Mo2N (space group I41/amd), Mn migration by the interstitial mechanism | r2SCAN (remark: not checked against measurements; the host's order may not be its lowest; the perfect host can distort, which makes this less sure; a lower, rearranged form of the interstitial may be missing; a lower path may be missing) | migration barrier (in all three dimensions) 0.61 eV | solution energy at the highest saddle (against bulk Mn) 4.75 eV
reaction Ru(CH2CHCHCH2)(CO)3(g) → Ru(s) + 4 C(s) + 3/2 CO2(g) + 3/2 CH4(g) | RPBE//rev-vdW-DF2 (remark: this method missed its lab check, putting depositions too far uphill) | electronic reaction energy -2.63 eV | reaction free energy with each gas at 1 bar (200 °C) -3.57 eV | reaction free energy with each gas at 1 bar (300 °C) -3.75 eV | reaction free energy with each gas at 1 bar (400 °C) -3.92 eV
low quartz (silica), oxygen divacancy (V_O–V_O), charge +2, atom: O with 3 Si at 1.77 to 1.81 Å, 1.8 Å from the defect | r²SCAN ΔSCF (remark: such values missed their lab check; an unsure alignment) | core-level O 1s binding-energy shift (relative to the perfect crystal) 3.52 eV | initial-state part of the O 1s shift (relative to the perfect crystal) 3.89 eV
amorphous oxide with a metal composition of In:Ga:Zn = 5:1:6, O atom (neighbours Ga at 1.88 Å (which has 4 O), Zn at 2.00 Å (4 O), Zn at 2.01 Å (4 O), Zn at 2.18 Å (4 O)), quenched sample no. 1, free of defects, convolved with a 1 eV broadening function, energies calibrated on the observed peak of ZnO | r²SCAN with half a core hole (remark: such values missed their lab check; a learned potential made the glass) | onset of the O K-edge absorption (where the cross-section reaches 0.25 Mb) 532.55 eV | centroid of the O K-edge absorption (over 528 to 548 eV) 538.80 eV | peak energy of the O K-edge absorption (1st of 3 peaks) 534.9 eV | peak energy of the O K-edge absorption (2nd of 3 peaks) 537.6 eV | peak energy of the O K-edge absorption (3rd of 3 peaks) 546.4 eV